Calculated properties

intermetallic HfCo3Al2 (space group P4/mmm, #123) by SevenNet-0 (machine-learned potential) (remark: without LO-TO splitting) → highest optical phonon frequency at Γ 356 cm^-1
intermetallic SrZn5 (space group P6/mmm, #191) by r²SCAN (remark: without LO-TO splitting) → highest optical phonon frequency at Γ 213 cm^-1
RbPbSbCl6 (space group P312, #149), at 1.5 GPa by PBEsol (remark: without LO-TO splitting) → highest optical phonon frequency at Γ 251 cm^-1
intermetallic RhIn6 (space group P4/mmm, #123) by PBEsol (remark: without LO-TO splitting) → highest optical phonon frequency at Γ 171 cm^-1
ZnIn6SiN8 (space group P-42m, #111) by PBEsol (remark: without LO-TO splitting) → highest optical phonon frequency at Γ 730 cm^-1
MgAg2SiS4 (space group I-42m, #121), at 4 GPa by LDA (remark: without LO-TO splitting) → highest optical phonon frequency at Γ 528 cm^-1
Al3PAsSb (space group C222, #21) by r²SCAN (remark: without LO-TO splitting) → highest optical phonon frequency at Γ 411 cm^-1
intermetallic TaMo3 (space group Immm, #71) by PBEsol (remark: without LO-TO splitting) → highest optical phonon frequency at Γ 261 cm^-1
Ni2CuAl (space group I4/mmm), -1% biaxial strain in the (001) plane by PET-OMat-S (machine-learned potential) (remark: without LO-TO splitting) → highest optical phonon frequency at Γ 326 cm^-1
SnSe (space group P3m1), -2.4% biaxial strain in the (0001) plane by LDA (remark: doubtful: it relaxed to a cell whose proportions differ from the given one's by over 8%; without LO-TO splitting) → highest optical phonon frequency at Γ 172 cm^-1
CdCo2P2 (space group I4/mmm), +0.75% biaxial strain in the (100) plane by MACE-MPA-0 (machine-learned potential) (remark: without LO-TO splitting) → highest optical phonon frequency at Γ 385 cm^-1
rubidium silver aluminum chloride (Rb2AgAlCl6) (space group Fm-3m, #225) by r²SCAN (remark: without LO-TO splitting) → highest optical phonon frequency at Γ 326 cm^-1